At the DFT-r2SCAN level, B2PAs (P-4m2) (+0.75% equibiaxial strain in (100)) shows a lowest ω_opt(Γ) (< 0 if imaginary) of 260.3 cm⁻¹.

According to DFT-PBEsol, orthorhombic perovskite InYO3 (+0.8% equibiaxial strain in (010)) has a lowest ω_opt(Γ) (< 0 if imaginary) of -36.79 cm⁻¹, a one-third of the trace of the high-frequency dielectric tensor of 4.688 and a directionally averaged long-wavelength refractive index of 2.165.

At the PET-OMat-S (machine-learned potential) level, TaSiGe (P3_212) shows a lowest ω_opt(Γ) (< 0 if imaginary) of 94.85 cm⁻¹.

According to PET-OMat-S (machine-learned potential), Al3AgTi2 (Cmmm) (+1.5% equibiaxial strain in (010)) has a lowest ω_opt(Γ) (< 0 if imaginary) of 87.62 cm⁻¹.

At the HSE12s level, AlIn2La (P4/mmm) shows a lowest ω_opt(Γ) (< 0 if imaginary) of 75.69 cm⁻¹.

According to DFT-PBEsol, Al7PSb6 (I-4m2) has a lowest ω_opt(Γ) (< 0 if imaginary) of 41.58 cm⁻¹.

According to PET-MAD-S 1.6 (machine-learned potential), Cd2GeSiP4 (I-4) has a lowest ω_opt(Γ) (< 0 if imaginary) of 67.13 cm⁻¹, an average κ_L at 300 K of 11.21 W m-1 K-1, a phonon thermal conductivity perpendicular to the c-axis at 300 K of 11.40 W m-1 K-1, a κ_L along the c axis at 300 K of 10.82 W m-1 K-1 and a lattice thermal conductivity (κ_xx + κ_yy + κ_zz)/3 at 300 K with one isotope per element of 11.48 W m-1 K-1.

According to DFT-r2SCAN, PtCuCaSi2 (I-4m2) has a lowest ω_opt(Γ) (< 0 if imaginary) of 95.90 cm⁻¹.

According to DFT (LDA), AuRaSeF (P4/nmm) has a lowest ω_opt(Γ) (< 0 if imaginary) of -52.00 cm⁻¹.

According to MACE-MPA-0 (machine-learned potential), SrMgZnAl2 (I-4m2) has a lowest ω_opt(Γ) (< 0 if imaginary) of 90.66 cm⁻¹.

According to DFT-r2SCAN, TiBa3S4O (R3m) has a lowest ω_opt(Γ) (< 0 if imaginary) of 29.13 cm⁻¹.

According to r2SCAN+D3(BJ), SiN2 (Pa-3) ([110] axis strained uniaxially by +1.5%) has a lowest ω_opt(Γ) (< 0 if imaginary) of 414.3 cm⁻¹, a one-third of the trace of the high-frequency dielectric tensor of 5.214 and a directionally averaged long-wavelength refractive index of 2.283.

At the DFT-r2SCAN level, Cu2ZnGeTe4 (I-4) (-0.5% biaxial strain in the (001) plane) shows a lowest ω_opt(Γ) (< 0 if imaginary) of 56.30 cm⁻¹.

At the DFT-HSE06 level, InAgZnCa (F-43m) shows a lowest ω_opt(Γ) (< 0 if imaginary) of 86.36 cm⁻¹.

According to PET-OMAD-S (machine-learned potential), MgCdZn2S4 (P-42m) (+2% biaxial strain in the (001) plane, other dimensions held) has a lowest ω_opt(Γ) (< 0 if imaginary) of 71.39 cm⁻¹.

At the DFT-PBEsol level, BiAu4Ba4Sb3 (P-43m) shows a lowest ω_opt(Γ) (< 0 if imaginary) of -25.47 cm⁻¹.